{"formula": "NiRu", "sg": "P4/mmm", "xc": "DFT-PBE", "volume [Å³ per atom]": 12.4}
{"formula": "I₂InTl", "sg": "P4/mmm", "xc": "DFT-PBEsol", "remark": "doubtful", "hole mass (harmonic mean over directions) [m_e]": 0.242}
{"formula": "NbO₁₀Ta₂V", "sg": "Pm", "xc": "DFT (r2SCAN)", "shortest distance from O to its first shell of neighbours [Å]": 1.601, "longest distance from O to its first shell of neighbours [Å]": 2.211}
{"formula": "BrMoTe₄", "sg": "P1̄", "case": "at 1 GPa", "xc": "r2SCAN+D3(BJ)", "calculated smallest direct gap [eV]": 0.982}
{"formula": "Mn₃NSn", "sg": "R3̄m", "case": "+0.5% biaxial strain in the (0001) plane", "xc": "PET-OMat-S (machine-learned potential)", "remark": "doubtful", "energy relative to the unstrained cell [meV/atom]": 0.279, "mean in-plane stress, positive in tension [GPa]": 0.558}
{"formula": "Ge₃N₈Si₃", "sg": "Cc", "xc": "DFT (r2SCAN)", "calculated band gap [eV]": 4.01}
{"formula": "WAsBr", "case": "sheet, +0.5% biaxial strain in its plane", "xc": "SCAN", "remark": "doubtful", "electron affinity [eV]": 5.06}
{"formula": "BrF3", "sg": "Cmc21", "case": "+0.5% biaxial strain in the (001) plane", "xc": "PBE+D3", "mean electron effective mass [electron masses]": 1.52}
{"formula": "Ge3Si", "sg": "P3m1", "xc": "GFN1-xTB (tight binding)", "volume [Å³ per atom]": 23.7}
{"formula": "Ag₆AuPd", "sg": "P4/mmm", "case": "-1.6% biaxial strain in the (001) plane", "xc": "DFT (r2SCAN)", "volume [Å³ per atom]": 16.8}
{"formula": "MgMn", "sg": "Pm3̄m", "xc": "WC", "remark": "not the ground state; doubtful", "density of states within about 0.2 eV of the Fermi level [states/eV per atom]": 0.831, "mean Fermi velocity [10⁵ m/s]": 3.220, "spin polarisation near the Fermi level [%]": -32.53}
{"formula": "MoSSe", "sg": "C2/m", "case": "+1% biaxial strain in the (100) plane", "xc": "PBE+D3(BJ)", "energy relative to the unstrained cell [meV/atom]": 2.617, "mean in-plane stress, positive in tension [GPa]": 2.395}
{"formula": "Nb₂S₅", "sg": "I4/mmm", "xc": "DFT-PBE", "density [g/cm³]": 2.376, "mean distance to the nearest neighbour [Å]": 2.334, "lattice constant a [Å]": 6.493, "lattice constant c [Å]": 11.47, "mean distance from the S site to its 2 nearest neighbours [Å]": 2.352}
{"formula": "As₂MnPb", "sg": "R3m", "case": "at 4 GPa", "xc": "BLYP", "net magnetic moment [μB per atom]": 0.92}
{"formula": "rock-salt ZrN", "sg": "Fm-3m", "xc": "rev-vdW-DF2", "remark": "without LO-TO splitting", "highest zone-center phonon frequency [cm⁻¹]": 494}
{"formula": "Pt2Se3Te", "case": "sheet", "xc": "PBE+D3(BJ)", "remark": "doubtful", "electron affinity [eV]": 4.91}